When rhombohedral V2O3 (+1.6% uniaxial deformation along [0001]) is calculated with PBEsol (remark: doubtful), the lowest optical-branch frequency at the BZ center (negative for an imaginary mode) is 230.6 cm⁻¹.
When As1 Ga1 Na1 [C2/m, No. 12] (+3.38% shear deformation between [001] and [010]) is calculated with PET-MAD-S 1.6 (machine-learned potential), the lowest optical-branch frequency at the BZ center (negative for an imaginary mode) is 84.05 cm⁻¹.
When LaAuSO2 [P21] (-3.6% biaxial strain in the (001) plane, other dimensions held) is calculated with r2SCAN, the lowest optical-branch frequency at the BZ center (negative for an imaginary mode) is 36.98 cm⁻¹.
We ran PBEsol on Ga5AlN6 [Cmmm] and found that its lowest optical-branch frequency at the BZ center (negative for an imaginary mode) is 154.4 cm⁻¹, its average ε_∞ is 7.625 and its isotropically averaged refractive index n(λ → ∞) is 2.761.
We ran HSE06 on Ga1 Ni2 Y2 [Immm, No. 71] (ε_biax = -1.5% in the (001) plane) and found that its lowest optical-branch frequency at the BZ center (negative for an imaginary mode) is 124.2 cm⁻¹.
We ran r2SCAN on Ag1 I2 Tl1 [I4/mcm, No. 140] and found that its lowest optical-branch frequency at the BZ center (negative for an imaginary mode) is 18.86 cm⁻¹.
We ran rVV10 on SeOF2 [Pca21] (at 4 GPa) and found that its lowest optical-branch frequency at the BZ center (negative for an imaginary mode) is 37.78 cm⁻¹.
We ran SevenNet-0 (machine-learned potential) on Ba2 In1 O6 Ru1 [Fm-3m, No. 225] (ε_biax = +1.5% in the (111) plane) (remark: not the ground state) and found that its lowest optical-branch frequency at the BZ center (negative for an imaginary mode) is -61.81 cm⁻¹.